Computed values

polar orthorhombic (Pca21) ZrO2 with Ga on 6.25% of the cation sites and compensating vacancies on 1.56% of the O sites, stress-free, one quasi-random Zr30Ga2O63 cell, single domain, axis 1 the long one and 3 along the polarization as counted from fluorite by r²SCAN+rVV10 (remark: not checked against measurements) => elastic constant C11 321 GPa, elastic constant C22 379 GPa, elastic constant C33 387 GPa, elastic constant C23 130 GPa, elastic constant C13 101 GPa, elastic constant C12 128 GPa
polar orthorhombic (Pca21) Hf0.5Zr0.5O2 with Sc on 6.25% of the cation sites and compensating vacancies on 1.56% of the O sites, (001) film at -2% biaxial strain, one quasi-random Hf15Zr15Sc2O63 cell, single domain, axis 1 the long one and 3 along the polarization as counted from fluorite by DFT-PBEsol (remark: not checked against measurements) => elastic constant C11 425 GPa, elastic constant C22 388 GPa, elastic constant C33 409 GPa, elastic constant C23 149 GPa, elastic constant C13 139 GPa, elastic constant C12 195 GPa